one Sn atom on a free-standing 1H-WSe2 monolayer with an Se tetravacancy, two adjacent sites vacant in both the top and bottom faces (relaxed adsorbed position, 77 atoms per periodic cell of the sheet) was studied in r2SCAN+rVV10, where its HOMO level, with the atom-side vacuum level as zero equals -5.34 eV and its lowest unoccupied molecular orbital (LUMO) energy with respect to the vacuum on the atom's side of the sheet equals -4.58 eV.
Within r2SCAN+rVV10, Re/h-BN free-standing monolayer with a pentagon-heptagon grain boundary, tilt angle 21.8°, homoelemental N-N bonds (one Re atom) (adsorbed from above, 96-atom sheet supercell) (remark: the cell has a second, opposite boundary) is found to have a HOMO level, with the atom-side vacuum level as zero of -4.65 eV and a lowest unoccupied molecular orbital (LUMO) energy with respect to the vacuum on the atom's side of the sheet of -2.79 eV.
one Mg atom on a free-standing 1H-WSe2 monolayer with an Se tetravacancy, two adjacent sites vacant in both the top and bottom faces (relaxed adsorbed position, 77 atoms per periodic cell of the sheet) was studied in r2SCAN+rVV10, where its HOMO level, with the atom-side vacuum level as zero equals -5.05 eV and its lowest unoccupied molecular orbital (LUMO) energy with respect to the vacuum on the atom's side of the sheet equals -4.25 eV.
single V atom on free-standing monolayer 1H-MoSe2 with one Se of the top layer substituted by O (adsorbed from above, 81-atom sheet supercell) was studied in HSE06+rVV10 on r2SCAN+rVV10 geometries, where its HOMO level, with the atom-side vacuum level as zero equals -4.34 eV and its lowest unoccupied molecular orbital (LUMO) energy with respect to the vacuum on the atom's side of the sheet equals -3.80 eV.
Within r2SCAN+rVV10, one Cs atom on free-standing monolayer 1H-WSe2 with two neighbouring empty Se columns (where it lands, in a periodic sheet of 77 atoms) is found to have a HOMO level, with the atom-side vacuum level as zero of -4.20 eV and a lowest unoccupied molecular orbital (LUMO) energy with respect to the vacuum on the atom's side of the sheet of -3.73 eV.
Within r2SCAN+rVV10, single Cs atom on a suspended 1T-PtSe2 monolayer containing a single Pt vacancy (adsorbed from above, 47-atom sheet supercell) is found to have a HOMO level, with the atom-side vacuum level as zero of -3.80 eV and a lowest unoccupied molecular orbital (LUMO) energy with respect to the vacuum on the atom's side of the sheet of -3.51 eV.